Computed values

PET-OMat-S (machine-learned potential) run on TaPt2Si3 [Pmc2_1, #26] finished: shear modulus (Hill average) = 79.14 GPa, Young's modulus (Hill average) = 205.8 GPa, Poisson's ratio (Hill average) = 0.300, longitudinal speed of sound in a polycrystal = 4.874 km/s, transverse speed of sound in a polycrystal = 2.604 km/s, elastic Debye temperature = 347.0 K
MACE-MPA-0 (machine-learned potential) run on MnHg2Ge2 [Fmmm, #69] (remark: not the ground state) finished: shear modulus (Hill average) = 35.47 GPa, Young's modulus (Hill average) = 88.04 GPa
SevenNet-l3i5 (machine-learned potential) run on In2GaAlS6 [R3] finished: shear modulus (Hill average) = 24.83 GPa, Young's modulus (Hill average) = 67.60 GPa, elastic constant C11 = 130.1 GPa, elastic constant C12 = 72.64 GPa, elastic constant C13 = 49.66 GPa, elastic constant C33 = 128.0 GPa
PET-MAD-S 1.6 (machine-learned potential) run on tungsten carbide [P6_3mc, #186] finished: shear modulus (Hill average) = 36.81 GPa, Young's modulus (Hill average) = 105.5 GPa, elastic constant C11 = 287.9 GPa, elastic constant C12 = 200.4 GPa, elastic constant C13 = 243.6 GPa, elastic constant C33 = 542.2 GPa; vs measured: WC (P-6m2): shear modulus = 270 GPa (298 K), Young's modulus = 710 GPa
MACE-MPA-0 (machine-learned potential) run on Sr4AgCuO8 [C2/m] finished: shear modulus (Hill average) = 47.97 GPa, Young's modulus (Hill average) = 124.1 GPa
GFN1-xTB (tight binding) run on TiGeSi4N8 [F-43m, #216] finished: shear modulus (Hill average) = 131.5 GPa, Young's modulus (Hill average) = 322.9 GPa, elastic constant C11 = 348.8 GPa, elastic constant C12 = 122.5 GPa, elastic constant C44 = 145.4 GPa
CHGNet 0.3.0 (machine-learned potential) run on zinc silicon nitride [P3m1, #156] finished: shear modulus (Hill average) = 48.47 GPa, Young's modulus (Hill average) = 131.4 GPa, elastic constant C11 = 208.4 GPa, elastic constant C12 = 143.1 GPa, elastic constant C13 = 91.51 GPa, elastic constant C33 = 300.7 GPa
PET-OMAD-S (machine-learned potential) run on Sc2AlN3 [C2/m, #12] finished: shear modulus (Hill average) = 163.1 GPa, Young's modulus (Hill average) = 390.2 GPa, Poisson's ratio (Hill average) = 0.196, longitudinal speed of sound in a polycrystal = 10.06 km/s, transverse speed of sound in a polycrystal = 6.188 km/s, elastic Debye temperature = 933.7 K
PET-OMAD-S (machine-learned potential) run on TaNbN [P3m1, #156] finished: shear modulus (Hill average) = 89.40 GPa, Young's modulus (Hill average) = 239.2 GPa, elastic constant C11 = 380.5 GPa, elastic constant C12 = 151.3 GPa, elastic constant C13 = 188.2 GPa, elastic constant C33 = 396.1 GPa
MACE-MPA-0 (machine-learned potential) run on SrPbTi2O6 [Pmm2, #25] finished: shear modulus (Hill average) = 37.23 GPa, Young's modulus (Hill average) = 91.49 GPa, Poisson's ratio (Hill average) = 0.229, longitudinal speed of sound in a polycrystal = 4.292 km/s, transverse speed of sound in a polycrystal = 2.545 km/s, elastic Debye temperature = 347.7 K
Tersoff (force field) run on zincblende Si0.5Ge0.5 [F-43m, #216] finished: shear modulus (Hill average) = 56.96 GPa, Young's modulus (Hill average) = 140.1 GPa, energy relative to the P63mc structure = -1.67 meV/atom
MACE-MPA-0+D3(BJ) (machine-learned potential) run on Bi4OSe4Te [Cm, #8] finished: shear modulus (Hill average) = 12.27 GPa, Young's modulus (Hill average) = 31.64 GPa
rigid-ion Morse (force field) run on BaSrZrSnO6 [P42/mmc] finished: shear modulus (Hill average) = 93.75 GPa, Young's modulus (Hill average) = 236.6 GPa, highest zone-centre vibration of the computed cell = 904.3 cm⁻¹, energy relative to the F-43m order = -1.687 meV/atom, Poisson's ratio (Hill average) = 0.262, longitudinal speed of sound in a polycrystal = 6.832 km/s
MACE-MPA-0 (machine-learned potential) run on InLiSe [P4/mmm, #123] finished: shear modulus (Hill average) = 7.08 GPa, Young's modulus (Hill average) = 19.26 GPa, elastic constant C11 = 36.45 GPa, elastic constant C12 = 19.82 GPa, elastic constant C13 = 1.52 GPa, elastic constant C33 = 95.68 GPa
PBEsol run on YGaN2 [P3m1, #156] finished: shear modulus (Hill average) = 37.25 GPa, Young's modulus (Hill average) = 101.9 GPa, elastic constant C11 = 186.6 GPa, elastic constant C12 = 90.56 GPa, elastic constant C13 = 105.8 GPa
Buckingham (force field) run on titania [P3_221, #154] finished: shear modulus (Hill average) = 10.13 GPa, Young's modulus (Hill average) = 29.08 GPa, Poisson's ratio (Hill average) = 0.436, longitudinal speed of sound in a polycrystal = 6.564 km/s, transverse speed of sound in a polycrystal = 2.215 km/s, elastic Debye temperature = 270.1 K; vs measured: TiO2 (phase not stated): Young's modulus = 280 GPa (typical, dense ceramic), transverse speed of sound = 5.13 km/s (298 K), Debye temperature = 778 K (calorimetric); TiO2 (rutile, P42/mnm): shear modulus = 112.4 GPa (298 K, isotropic average), Poisson's ratio = 0.27 (isotropic average), longitudinal speed of sound = 9.15 km/s (polycrystal)